Calculated properties

At the DFT-HSE06 level, Ca1 Ga6 Pt4 (space group P-6m2) shows a density of states within about 0.4 eV of the Fermi energy of 0.309 states/eV per atom.
At the DFT (LDA) level, Al5 Nb2 Ru7 (space group P2/m) (remark: doubtful: the average over energy may be far from the value at the Fermi level itself, and can even change the other way) shows a density of states within about 0.4 eV of the Fermi energy of 0.535 states/eV per atom.
At the DFT-HSE06 level, Cu2 Hg1 S3 Sn1 Te1 (space group Cm) shows a density of states within about 0.4 eV of the Fermi energy of 0.016 states/eV per atom.
According to DFT-r2SCAN, Ta2WCo12 (space group I4/m) has a density of states within about 0.4 eV of the Fermi energy of 0.850 states/eV per atom, a spin polarization near EF of -53.42 % and a maximum site-projected spin moment of 1.504 μB.
At the DFT-r2SCAN level, a neutral Pd vacancy (site 4 of 5) in ScVPd14 (space group P4/mmm) (32-atom cell) shows a density of states within about 0.4 eV of the Fermi energy of 1.042 states/eV per atom, a spin polarization near EF of 17.29 %, a total spin moment per cell of 2.599 μB and a maximum site-projected spin moment of 1.698 μB.
At the DFT-HSE06 level, Ge2 Ir1 (space group C2/m) (remark: doubtful) shows a density of states within about 0.4 eV of the Fermi energy of 0.265 states/eV per atom.
At the DFT-HSE06 level, IrCuAl2 (space group Cmme) shows a density of states within about 0.4 eV of the Fermi energy of 0.064 states/eV per atom.
According to DFT-HSE06, TiAgZnIn (space group P4mm) has a density of states within about 0.4 eV of the Fermi energy of 0.416 states/eV per atom.
At the DFT-PBEsol level, Mo4AlS8 (space group F-43m) shows a density of states within about 0.4 eV of the Fermi energy of 0.521 states/eV per atom, a spin polarization near EF of -4.32 % and a maximum site-projected spin moment of 0.074 μB.
According to r2SCAN+SOC, Ag substituting for In (next to 4 Au and 2 Ni) in NiAu5In4 (space group P-1) (1 in 12) has a density of states within about 0.4 eV of the Fermi energy of 0.371 states/eV per atom.
According to DFT-PBEsol, a neutral missing nitrogen atom (site 5 of 7) in As1 Ga7 In1 N7 (space group Pm) (32-atom cell) has a density of states within about 0.4 eV of the Fermi energy of 0.122 states/eV per atom.
At the rVV10 level, chlorine replacing sulfur (3-fold site) in F2 Li1 Mn3 S4 (space group P-3m1) (1 in 12) shows a density of states within about 0.4 eV of the Fermi energy of 0.410 states/eV per atom, a spin polarization near EF of 35.59 %, a total spin moment per cell of 34.95 μB and a maximum site-projected spin moment of 4.022 μB.
At the DFT-PBEsol level, C1 N2 Zr3 (space group P-6m2) shows a density of states within about 0.4 eV of the Fermi energy of 0.260 states/eV per atom.
At the DFT (LDA) level, Mo1 Ni1 Ti2 (space group P4/mmm) shows a density of states within about 0.4 eV of the Fermi energy of 0.937 states/eV per atom.
At the BEEF-vdW level, Bi1 In2 Pd8 (space group Cmmm) shows a density of states within about 0.4 eV of the Fermi energy of 0.419 states/eV per atom.
According to DFT-r2SCAN, a neutral missing rhodium atom (next to 6 Ga, 6 Rh and 2 Sc) in Ga3 Rh4 Sc1 (space group Pmmm) (32-atom cell) has a density of states within about 0.4 eV of the Fermi energy of 0.321 states/eV per atom.
According to DFT-PBEsol, a neutral phosphorus interstitial in Ba3 Cu4 P4 (space group P-3m1) (33-atom cell) has a density of states within about 0.4 eV of the Fermi energy of 0.329 states/eV per atom.
According to r2SCAN+D3(BJ), Pt3 Se7 Te1 Zr1 (space group P3m1) has a density of states within about 0.4 eV of the Fermi energy of 0.213 states/eV per atom.
According to DFT-PBEsol, a neutral missing cobalt atom (site 2 of 5) in Co7 Ge1 (space group Pmm2) (32-atom cell) has a density of states within about 0.4 eV of the Fermi energy of 1.127 states/eV per atom, a spin polarization near EF of -52.61 %, a total spin moment per cell of 38.42 μB and a maximum site-projected spin moment of 1.700 μB.
According to DFT-r2SCAN, a neutral missing nitrogen atom (next to 3 Mo and 3 W) in Mo1 N6 Ta1 W4 (space group P-6m2) (48-atom cell) has a density of states within about 0.4 eV of the Fermi energy of 0.427 states/eV per atom.
According to vdW-DF2, a neutral Ge vacancy (5-fold site) in Ca2PdCu4Ge3 (space group P-4m2) (30-atom cell) has a density of states within about 0.4 eV of the Fermi energy of 0.419 states/eV per atom.
At the r2SCAN+SOC level, lead replacing magnesium in Mg1 O1 Y3 (space group R-3m) (1 in 7) shows a density of states within about 0.4 eV of the Fermi energy of 0.550 states/eV per atom.
At the HISS level, Al3 Pt2 (space group C2/m) shows a density of states within about 0.4 eV of the Fermi energy of 0.151 states/eV per atom.
According to HISS, Al6 Co4 Ni1 Rh1 (space group Imm2) has a density of states within about 0.4 eV of the Fermi energy of 0.252 states/eV per atom, a spin polarization near EF of -5.03 % and a maximum site-projected spin moment of 1.487 μB.
At the DFT-PBEsol level, Rh4NiSi2 (space group R-3m) shows a density of states within about 0.4 eV of the Fermi energy of 0.820 states/eV per atom.
According to v2-sregTM, tellurium replacing sulfur in Ag1 Pt2 S4 (space group I41/amd) (1 in 16) has a density of states within about 0.4 eV of the Fermi energy of 0.504 states/eV per atom.
At the HISS level, a neutral V-on-Pt antisite (site 1 of 2) in VWPt6 (space group P-6m2) (24-atom cell) shows a density of states within about 0.4 eV of the Fermi energy of 0.391 states/eV per atom.
According to DFT-r2SCAN, Hf4 Ni1 Si1 (space group P4/mcc) has a density of states within about 0.4 eV of the Fermi energy of 0.891 states/eV per atom.
According to vdW-DF2, a neutral Pd-on-Ni antisite in CoPdNiSi6 (space group P3m1) (36-atom cell) has a density of states within about 0.4 eV of the Fermi energy of 0.208 states/eV per atom.
According to DFT (LDA), cadmium replacing yttrium in Bi1 O2 Y2 (space group I4/mmm) (25% Cd) has a density of states within about 0.4 eV of the Fermi energy of 0.237 states/eV per atom.
At the HSE06+D3(BJ) level, bismuth replacing selenium (site 4 of 7) in Mo2 S1 Se7 Ta2 (space group Pm) (1 in 14) shows a density of states within about 0.4 eV of the Fermi energy of 0.310 states/eV per atom.
According to DFT-r2SCAN, tin replacing magnesium in Ba1 Ge2 Mg2 (space group I4/mmm) (1 in 10) has a density of states within about 0.4 eV of the Fermi energy of 0.349 states/eV per atom.